Compound  Symmetry  Case  Functional  Remark  Defect formation enthalpy ΔHf [eV]
InAl3As3Sb  R3m  neutral As-on-Sb antisite, 32-atom cell, from the pure elements  optB88-vdW  doubtful: it includes the strain energy of another functional's geometry  -0.95